{"compound": "wurtzite GaN", "space_group": "P63mc", "system": "Ca on Ga's site next to Si on Ga's site, charge 0, C1 symmetry, local vibrational mode: the 4th highest of 9, mostly of atoms other than the defect's Si", "method": "r²SCAN", "remark": "may lie within the host's longitudinal optical band", "fractional contribution to the kinetic energy of the mode from one nitrogen atom located 1.80 Å from the defect silicon": 0.27, "mode kinetic energy fraction on the larger contributor of 2 nearby N atoms": 0.14, "modal KE fraction (nearby N, lower value of 2)": 0.13, "fraction of the mode's kinetic energy localized on the defect's Si atom": 0.09}
{"compound": "4H-carborundum", "system": "Si_C–Si_C complex, 4H polytype, charge +2, Cs symmetry, local vibrational mode: the 2nd highest of 3, mostly of atoms other than the defect's Si, in a phonon gap", "method": "r²SCAN", "proportion of the vibrational mode's kinetic energy localised on one silicon atom 2.52 Å from the defect's silicon": 0.35, "mode kinetic energy fraction on the larger contributor of 2 nearby Si atoms": 0.18, "modal KE fraction (nearby Si, lower value of 2)": 0.16, "fraction of the mode's kinetic energy localized on the defect's Si atom": 0.07, "proportion of the vibrational mode's kinetic energy localised on one silicon atom 2.18 Å from the defect's silicon": 0.04}
{"compound": "monoclinic hafnium(IV) oxide", "system": "Hᵢ–La_Hf complex, charge +1, C1 symmetry, local vibrational mode: the 2nd highest of 2, a bend or wag of H across its bond to O", "method": "r²SCAN", "fraction of the mode's kinetic energy localized on the defect's H atom": 0.83, "fractional contribution to the kinetic energy of the mode from one oxygen atom located 0.98 Å from the defect hydrogen": 0.07}